When the recoil ejection of F from the surface of HF-modified monoclinic HfO2(-111) (1.5 HF/nm², starting from the bare surface) (kick along the outward normal to the F atom, which has 1 F-Hf bond to the surface and lies 0.07 Å below the highest atom, 1.31 nm² cell at 0 K) is calculated with r²SCAN molecular dynamics (remark: not checked against measurements), the estimated asymptotic outward kinetic energy of F for an initial recoil energy of 8.455 eV is 0.61 eV and the estimated asymptotic outward kinetic energy of F for an initial recoil energy of 10.46 eV is 2.55 eV.

When Rh(acac) adsorbed on Rh(100) (acac: acetylacetonate) is calculated with rev-vdW-DF2 (remark: this method missed its lab check), the E_f (vs. Rh(s), CH4(g), H2O(g), H2(g)) is 4.46 eV.

When an O atom (neighbours Ga at 1.97 Å (which has 5 O), In at 2.15 Å (6 O), Zn at 2.16 Å (4 O), Ga at 2.27 Å (5 O); 2.45 Å from the defect) at an O vacancy with one H 3.5 Å away (charge -1; as H on metal; the missing O was bonded to 1 Ga and 3 Zn; the metals nearest to the vacant site are Zn at 1.5 Å, Ga at 1.7 Å, Zn at 2.0 Å, In at 3.3 Å and Ga at 3.5 Å) in non-crystalline In–Ga–Zn oxide with [In]:[Ga]:[Zn] = 3:2:1 is calculated with DFT-r2SCAN (remark: such values missed their lab check; a learned potential made the glass; metals trap two of the electrons, and in HSE06 such forms are almost never as stable as charge +1), the NQCC C_Q for ¹⁷O is 2.53 MHz and the quadrupolar asymmetry is 0.68.

We ran RPBE//rev-vdW-DF2 on the reaction Mo(NH3)I3* → MoI3* + NH3* on Mo/N-terminated β-Mo2N(001) (remark: close to its periodic image, so may depend on the cell's size; no saddle, as the path falls straight to the products; further bonds break past the saddle) and found that its energy barrier of the proposed pathway from the adsorbed reactant is 0.10 eV.

We ran DFT-r2SCAN on a Ga atom (bonded to 4 O; 3.77 Å from the defect) at an O vacancy (charge +2; the missing O was bonded to 3 Ga; nearest metals Ga at 1.8 Å, Ga at 2.4 Å, Ga at 2.6 Å, Ga at 2.9 Å and Ga at 3.3 Å) in amorphous Ga-Zn oxide (Ga:Zn = 5:1) (remark: such values missed their lab check; a learned potential made the glass; includes a lasting rearrangement of the glass) and found that its ⁷¹Ga NMR quadrupolar coupling parameter C_Q is 19.4 MHz and its quadrupolar asymmetry is 0.87.

When the reaction Ni(CH2CHCH2)2* → Ni(CH2CHCH2)* + CH2CHCH2* on Ni-terminated δ-Ni2Si(100) (axes b < a < c) precovered with 4.8 I per nm² (1.05 nm² cell) is calculated with harmonic transition-state theory on RPBE//rev-vdW-DF2 (remark: the layer rearranges into a higher form than its reference, and a lower one may exist; may be too fast, as any rise to the separated fragments isn't counted), the log10 of the reactive sticking coefficient at 300 °C, neglecting site blocking by the layer is -24.5.

When a Ga vacancy near the interface of SiO2 on the polar faces of GaN (0.6 Å into the GaN from interface 1, the Ga face, (0001), of GaN against SiO2, at a site bonded to 3 N + 1 O) is calculated with HISS (remark: one site in one model; a metastable level in HSE06; includes a wider rearrangement of the stack; the carrier is trapped on other atoms nearby; the same calculation in HSE06 missed its lab check), the ε(+2/+1) − E_VBM, GaN is 1.06 eV and the ε(+1/0) − E_VBM, GaN is 3.56 eV.

When interstitial Pd in A-La2O3 (in the lowest form on its migration path) is calculated with DFT-PBEsol (remark: a rival form or path lies close; not checked against measurements), the minimum principal component of the elastic dipole tensor for q = 0 (positive = expansive) is 12.4 eV, the intermediate eigenvalue of the elastic dipole tensor in charge state 0 (positive for lattice expansion) is 13.5 eV and the largest eigenvalue of the defect force-dipole tensor at charge 0 (positive when the defect expands the lattice) is 25.7 eV.